Simulation summary

When KPb(CO3)F (P-6m2, hexagonal) is calculated with DD-r²SCANH with spin-orbit coupling, the DD-r²SCANH E_g(min. direct) − E_g(fundamental) is 0.00 eV.